Calculated properties

Crystal	Symmetry	System	Theory	Remark	Result
MoP	P6̄m2	free-standing wire, 2.05 nm across and running along [0001],, Mo₃₇P₃₆ per period, 73 atoms in total	PBEsol on rescaled r²SCAN geometries	functionals differ widely on its moments; its moments gain little, and may vanish with more k-points	largest atomic magnetic moment 0.00 μB
freestanding (100)-oriented HfO₂ thin film 6 cation layers thick, cut from the ferroelectric orthorhombic Pca2_1 phase	-	c-polar, 1×2 surface cell (51 Å²), clean faces, 1 Ta_Hf + 1 N_O, both at the outermost cation layer	r²SCAN on r²SCAN+rVV10 geometries	the same calculation in r2SCAN+rVV10 missed its lab check; the doped film is only metastable with the dopants in the middle	segregation energy from the film's middle (negative if favorable) -0.720 eV per Ta
a-SiO₂ with free OH at 1.4 per nm²	-	reaction Si(acnac)2* + Hacnac(g) → Si(acnac)3* + H* (on O) (acnac = 4-iminopent-2-en-2-olate) at a top Si atom (originally bonded to 4 O), 1.45 nm² slab cell	HSE06-D3(BJ)//r²SCAN+rVV10	not checked against measurements; a state is an ion pair, not a neutral adsorbed molecule; a state may be metastable; another Si also takes a fifth neighbour, which the equation doesn't show; crowded by its periodic images; one patch of a glass that a learned potential made; the site is in a strained three-membered ring; the surface is metastable, as it has a lower form	reaction energy of the ligand's uptake -1.57 eV
gas-phase protolysis Ru(Me-amd)2(CO)2 + N2H4 → Ru(Me-amd)(NH2NH)(CO)2 + HMe-amd	-	HMe-amd: N,N'-dimethylacetamidine, Me-amd: N,N'-dimethylacetamidinate	PBE0-D3(BJ)//ωB97X-D3(BJ)	the same calculation in ωB97M-V missed its lab check on activation energies; the saddle lies below the separated products	activation enthalpy at 298 K (from separated reactants, singlet path) -29.6 kJ/mol
4H-SiC	P6₃mc	complex of the carbon self-interstitial and antisite carbon on the silicon sublattice, ground-state configuration in each charge state	DD-r²SCAN	not checked against measurements	lowest principal value of the elastic dipole (positive if it expands the crystal) (charge +1, Fermi level at the valence band top) -9.6 eV; middle principal value of the elastic dipole (positive if it expands the crystal) (charge +1, Fermi level at the valence band top) -8.3 eV; highest principal value of the elastic dipole (positive if it expands the crystal) (charge +1, Fermi level at the valence band top) 20.8 eV
NbB₂	P6/mmm	diffusion of interstitial gold	RPBE on r²SCAN geometries	not checked against measurements	energy of the true interstitial above the lowest form, where it takes a host atom's site 4.44 eV
RhH(PF3)4 adsorbed on Rh(111) precovered with 5.7 NH per nm²	-	1.57 nm² cell	r²SCAN+rVV10//rev-vdW-DF2	the same calculation in rev-vdW-DF2 missed its lab check on clean surfaces; an adsorbed state may be short-lived; the slab's lower magnetic state isn't used	adsorption energy (negative if bound) -2.04 eV
clean Ni(111)	-	ordered monolayer of the sulfonic acid C4H10O3S (R-SO3H → RSO3* + ½ H2, R = butyl), 1-molecule cell, 3.85 molecules/nm²	rev-vdW-DF2	this kind of calculation missed its lab check	monolayer thickness (from the uncoated surface's top atom to the molecules', not counting H) 6.7 Å